Computed values

At the HSE06 level, a (110) slab of Ag-In compound Ag₂In₃ (No. 12) (film thickness 9.0 Å) (remark: doubtful) shows a work function Φ of 3.90 eV.